First-principles data

HSE06 gives the (010) surface of Fe11Si [Cmmm] (17.7 Å film) (remark: doubtful: it includes the strain energy of another functional's geometry) a surface energy of 2.31 J/m².
HSE06 gives an AlF₆In₂(010) slab [C2/m] (slab thickness = 10.8 Å) (remark: doubtful: it includes the strain energy of another functional's geometry) a surface energy of 0.17 J/m².
LDA (VWN) predicts that the (101) surface of TaPt [P4/mmm] (18.4 Å film) (remark: doubtful: it includes the strain energy of another functional's geometry) has a surface energy of 2.64 J/m².
HSE06 gives an InNOZn(010) slab [Pmc2₁] (slab thickness = 11.6 Å) a surface energy of 1.67 J/m².
HSE06 gives a CuGeZr(001) slab [Pnma] (slab thickness = 14.6 Å) (remark: doubtful: it includes the strain energy of another functional's geometry) a surface energy of 2.20 J/m².
r²SCAN gives a Ca₂Cu₄GeSi(10-10) slab [P-3m1] (slab thickness = 7.1 Å) a surface energy of 1.35 J/m².
HSE06 gives a Ge₄S₂SeTe(11-20) slab [R3m] (slab thickness = 9.8 Å) a surface energy of 0.20 J/m².
PET-OMAD-S (machine-learned potential) gives the (100) surface of BaCuSn [P4/nmm] (11.7 Å film) a surface energy of 0.57 J/m².
AM05 predicts that a Mg₂Pb₃S₃Se₂(11-20) slab [R-3m] (slab thickness = 4.0 Å) (remark: doubtful: it includes the strain energy of another functional's geometry) has a surface energy of 0.27 J/m².
r²SCAN predicts that a FeLaSi₂(001) slab [Cmcm] (slab thickness = 6.0 Å) (remark: doubtful: it includes the strain energy of another functional's geometry) has a surface energy of 1.25 J/m².
r²SCAN predicts that a Cu₄Si₂Ti₃(10-10) slab [P-62m] (slab thickness = 10.5 Å) has a surface energy of 2.34 J/m².
SevenNet-l3i5+D3(BJ) (machine-learned potential) gives a BeSb₂Si(110) slab [I-42d] (slab thickness = 6.1 Å) a surface energy of 0.79 J/m².
HSE06 predicts that a Cu₄Pd₄Pt(100) slab [I4/mmm] (slab thickness = 8.0 Å) (remark: doubtful: it includes the strain energy of another functional's geometry) has a surface energy of 1.54 J/m².
PBEsol gives a Br₃K₂Tl(001) slab [Immm] (slab thickness = 20.9 Å) a surface energy of 0.23 J/m².
HSE06 gives an AgCaSr(110) slab [C2/m] (slab thickness = 4.0 Å) (remark: doubtful: it includes the strain energy of another functional's geometry) a surface energy of 0.59 J/m².
MACE-MPA-0 (machine-learned potential) gives a BaO₃Pd(10-10) slab [P6₃mc] (slab thickness = 14.7 Å) a surface energy of 0.50 J/m².
PBEsol predicts that the (110) surface of InGaP2 [Pmc21] (10.3 Å film) has a surface energy of 0.64 J/m².
r²SCAN gives a B2 NpTe(110) slab (slab thickness = 7.8 Å) (remark: doubtful: it includes the strain energy of another functional's geometry) a surface energy of 0.55 J/m².
r2SCAN+rVV10 predicts that an O₆Ta₂Ti(001) slab [P4₂/mnm] (slab thickness = 13.3 Å) (remark: doubtful: it includes the strain energy of another functional's geometry) has a surface energy of 1.83 J/m².
PBEsol predicts that a BaInRh₂(10-10) slab [P6₃/mmc] (slab thickness = 4.0 Å) has a surface energy of 1.24 J/m².
SevenNet-l3i5+D3(BJ) (machine-learned potential) predicts that the (100) surface of Rb4KF5 [I4/mmm] (3.9 Å film) has a surface energy of 0.43 J/m².
r²SCAN predicts that an AlCaPt₂Sc(100) slab [I-4m2] (slab thickness = 12.5 Å) has a surface energy of 1.19 J/m².
r2SCAN+rVV10 predicts that a CdHgS₂(010) slab [Pmc2₁] (slab thickness = 7.2 Å) has a surface energy of 0.33 J/m².
r2SCAN+SOC predicts that an Au₅Ta(100) slab [C2/m] (slab thickness = 11.9 Å) (remark: doubtful: it includes the strain energy of another functional's geometry) has a surface energy of 1.04 J/m².